According to r²SCAN on HSE06 geometries, a Si–Cl defect pair (Si_C–Cl_C) in 4H-SiC (4H polytype, charge +2, spin 1/2, on the hexagonal site of C and the quasi-cubic site of C, about Cs symmetry, nucleus: Si with 4 C at 1.88 to 1.89 Å and 1 Si at 2.64 Å, 2.64 Å from the atom with the most spin, mean of 2 alike) (remark: the isotropic part lacks core polarization) has a ²⁹Si Fermi contact term of -28.2 MHz and an anisotropic ²⁹Si hyperfine constant b (A∥ = a + 2b) of -0.65 MHz.
At the r²SCAN on HSE06 geometries level, a Co–Zn defect pair (Co_i–Zn_Si) in c-Si (charge 0, spin 1/2, about Cs symmetry, nucleus: Si with 4 Si at 2.36 to 2.39 Å and 1 Co at 2.81 Å, 2.81 Å from the atom with the most spin, mean of 2 alike) (remark: the ground state is unsure; may be spin-contaminated; the isotropic part lacks core polarization) shows a ²⁹Si Fermi contact term of -20.7 MHz and an anisotropic ²⁹Si hyperfine constant b (A∥ = a + 2b) of 2.46 MHz.